La6GaSn (P4/mmm); r2SCAN; sizes of spin moments (with spin-orbit coupling, La): 0.27 μB; net spin moment (with spin-orbit coupling): 2.53 μB per formula unit
Al1 Ta6 V1 (Pm-3); r2SCAN; sizes of spin moments (with spin-orbit coupling, V): 1.02 μB; net spin moment (with spin-orbit coupling): 1.08 μB per formula unit
Br6 Cs2 Mn1 Tl1 (Fm-3m); r2SCAN+U+rVV10; sizes of spin moments (with spin-orbit coupling, Mn): 4.37 μB
Na3PuI6 (C2); r2SCAN+U; sizes of spin moments (with spin-orbit coupling, Pu): 4.76 μB; net spin moment (with spin-orbit coupling): 4.86 μB per formula unit
Am1 Cl6 La1 (P-6); r2SCAN+rVV10; sizes of spin moments (with spin-orbit coupling, Am): 5.64 μB; net spin moment (with spin-orbit coupling): 5.83 μB per formula unit
Mn2 Pt6 Zn1 (P4_2/mnm); r2SCAN; sizes of spin moments (with spin-orbit coupling, Mn): 3.97 μB
RbRhUSe3 (Cmcm); r2SCAN+rVV10; sizes of spin moments (with spin-orbit coupling, Rh): 0.25 μB; sizes of spin moments (with spin-orbit coupling, U): 1.41 μB
B2 EuTe; r2SCAN+rVV10; sizes of spin moments (with spin-orbit coupling, Eu): 6.92 μB; net spin moment (with spin-orbit coupling): 6.98 μB per formula unit
B4 Ta1 V1 (Immm); r2SCAN; sizes of spin moments (with spin-orbit coupling, V): 0.74 μB
Ni3 O8 Sb1 Zn2 (R-3m); r2SCAN+U; sizes of spin moments (with spin-orbit coupling, Ni): 1.53 μB
La1 Mn1 O6 Sn1 Sr1 (P1); r2SCAN+U; sizes of spin moments (with spin-orbit coupling, Mn): 3.34 μB; net spin moment (with spin-orbit coupling): 4.00 μB per formula unit
Co2 O8 Pa1 Re1 (Cmmm); r2SCAN+U; sizes of spin moments (with spin-orbit coupling, Co): 2.59 μB
Cs2Cu3AcF12 (R-3m); r2SCAN; sizes of spin moments (with spin-orbit coupling, Cu): 0.95 μB; net spin moment (with spin-orbit coupling): 3.99 μB per formula unit
Cr1 Mn1 Te4 (P2/m); r2SCAN+rVV10; sizes of spin moments (with spin-orbit coupling, Mn): 3.59 μB; sizes of spin moments (with spin-orbit coupling, Cr): 3.09 μB; sizes of spin moments (with spin-orbit coupling, Te): 0.17 μB
Fe4 Mn1 Pt15 (P4/mmm); r2SCAN; sizes of spin moments (with spin-orbit coupling, Mn): 4.10 μB; sizes of spin moments (with spin-orbit coupling, Fe): 3.59 μB
Cr2 Ir1 Ru5 (Amm2); r2SCAN; sizes of spin moments (with spin-orbit coupling, Cr): 2.41 μB; sizes of spin moments (with spin-orbit coupling, Ru): 0.62 μB; sizes of spin moments (with spin-orbit coupling, Ir): 0.31 μB; net spin moment (with spin-orbit coupling): 1.68 μB per formula unit
Sc1 Sn1 V1 (P4/nmm); r2SCAN; sizes of spin moments (with spin-orbit coupling, V): 1.95 μB
Am3 Li1 O6 Ta1 (R-3c); r2SCAN; sizes of spin moments (with spin-orbit coupling, Am): 5.75 μB
Bi3 Eu2 Na3 Sr1 (Amm2); r2SCAN+rVV10; sizes of spin moments (with spin-orbit coupling, Eu): 6.95 μB
FeHf5Te3 (Pnma); r2SCAN; sizes of spin moments (with spin-orbit coupling, Fe): 1.53 μB; net spin moment (with spin-orbit coupling): 1.08 μB per formula unit
Fe1 Hf1 Sc2 (Cmcm); r2SCAN; sizes of spin moments (with spin-orbit coupling, Hf): 0.23 μB; sizes of spin moments (with spin-orbit coupling, Fe): 1.85 μB
Al1 La2 Sn1 (P2_1/m); r2SCAN; sizes of spin moments (with spin-orbit coupling, La): 0.17 μB; net spin moment (with spin-orbit coupling): 0.98 μB per formula unit
YbGe2VO7 (P1); r2SCAN+U; sizes of spin moments (with spin-orbit coupling, Yb): 0.72 μB; sizes of spin moments (with spin-orbit coupling, V): 1.43 μB
NiH4I2O10·6H2O (P21/c); r2SCAN+rVV10; sizes of spin moments (with spin-orbit coupling, Ni): 1.70 μB; net spin moment (with spin-orbit coupling): 2.00 μB per formula unit